Simulation summary

YIn2Si2 in I4/mmm, lattice fixed to that of Mg2YSi2 / TPSS / average DOS within approximately ±0.2 eV of the Fermi level 0.550 states/eV per atom
Ta2GaC MAX phase in P63/mmc, +2.4% biaxial strain in the (0001) plane / PBEsol / average DOS within approximately ±0.2 eV of the Fermi level 0.413 states/eV per atom / strain energy 15.28 meV/atom / average in-plane stress (tensile positive) 7.017 GPa